Calculated properties

YbNi2B2C (I4/mmm) by r²SCAN (remark: doubtful) → electronic density of states near the Fermi level (within about 0.2 eV) 0.737 states/eV per atom
MgAu2ZnAl (P3m1), (11-20) slab, 6.7 Å thick film by r²SCAN (remark: doubtful) → electronic density of states near the Fermi level (within about 0.2 eV) 0.269 states/eV per atom
Ti4N5 (I4/m), (100) slab, 6.6 Å thick film by r²SCAN → electronic density of states near the Fermi level (within about 0.2 eV) 0.227 states/eV per atom
Nb4InC2P (P-6m2), (11-20) slab, 4.8 Å thick film by HSE06 → electronic density of states near the Fermi level (within about 0.2 eV) 0.425 states/eV per atom
Au5Zn2Al2 (C2/m), (110) surface, 8.2 Å film by rev-vdW-DF2 → electronic density of states near the Fermi level (within about 0.2 eV) 0.337 states/eV per atom
Co3Cu (R-3m), (11-20) slab, 4.9 Å thick film by r²SCAN+rVV10 → electronic density of states near the Fermi level (within about 0.2 eV) 0.728 states/eV per atom, largest local magnetic moment (spin contribution) 2.093 Bohr magnetons
YScGe2 (Pmc21), (010) slab, 16.7 Å thick film by rMS-RPBEl → electronic density of states near the Fermi level (within about 0.2 eV) 0.623 states/eV per atom
GaAlAs2 (P-3m1), (11-20) surface, 11.2 Å film by r²SCAN → electronic density of states near the Fermi level (within about 0.2 eV) 0.323 states/eV per atom
AuAgIn (I4mm), (110) surface, 12.6 Å film by PBEsol → electronic density of states near the Fermi level (within about 0.2 eV) 0.321 states/eV per atom
Hf3Nb2C3N2, (110)-oriented slab, around 9 Å in thickness, indices relative to the ordered structure's axes, outermost C exchanged for Si by PBEsol → electronic density of states near the Fermi level (within about 0.2 eV) 0.423 states/eV per atom
ScPt2In (P4/mmm), (110) slab, 21.9 Å thick film by LDA → electronic density of states near the Fermi level (within about 0.2 eV) 0.435 states/eV per atom
strontium mononitride (SrN) (C2/m), (110) slab, 9.0 Å thick film by optB88-vdW → electronic density of states near the Fermi level (within about 0.2 eV) 0.705 states/eV per atom
Ti3CrRu4 (P4/mmm), (110) slab, 4.3 Å thick film by PBEsol → electronic density of states near the Fermi level (within about 0.2 eV) 0.918 states/eV per atom, spin polarisation near the Fermi level 24.86 %, largest local magnetic moment (spin contribution) 1.560 Bohr magnetons
HfZrMo (I4mm), (100) slab, 5.0 Å thick film by HSEsol → electronic density of states near the Fermi level (within about 0.2 eV) 0.967 states/eV per atom
Pd5Au2Zn2 (C2/m), (100) slab, 11.2 Å thick film by r²SCAN → electronic density of states near the Fermi level (within about 0.2 eV) 0.460 states/eV per atom
CoRe2O8 (P-3m1), 2D sheet, layer count 1 by rev-vdW-DF2 → electronic density of states near the Fermi level (within about 0.2 eV) 0.483 states/eV per atom, spin polarisation near the Fermi level -100 %, largest local magnetic moment (spin contribution) 2.561 Bohr magnetons
Ir2PdSn4 (R-3m), (10-11) slab, 3.6 Å thick film by r²SCAN → electronic density of states near the Fermi level (within about 0.2 eV) 0.761 states/eV per atom
Ni2AuAgSn4 (C2/m), (010) slab, 8.2 Å thick film by r²SCAN → electronic density of states near the Fermi level (within about 0.2 eV) 0.626 states/eV per atom
SrCu (R-3m) by r²SCAN+SOC → electronic density of states near the Fermi level (within about 0.2 eV) 0.544 states/eV per atom
Sc4Pd2AuIn (R-3m), (11-20) surface, 7.1 Å film by PBEsol → electronic density of states near the Fermi level (within about 0.2 eV) 0.932 states/eV per atom
MgGaAs (C2), (001) slab, 7.5 Å thick film by PBEsol → electronic density of states near the Fermi level (within about 0.2 eV) 0.063 states/eV per atom
ScNbGe, (001)-oriented slab, thickness t ≈ 7 Å (ordered-cell indices) by r²SCAN → electronic density of states near the Fermi level (within about 0.2 eV) 0.837 states/eV per atom
GaAl3N3As (P3m1) by HSE06 → electronic density of states near the Fermi level (within about 0.2 eV) 0.049 states/eV per atom
SrPdRuGe2 (I-4m2) by rMS-RPBEl → electronic density of states near the Fermi level (within about 0.2 eV) 0.311 states/eV per atom